When MgZnHgTe₃ [Imm2, No. 44] is calculated with GGA-PBEsol, the volume is 32 Å³ per atom.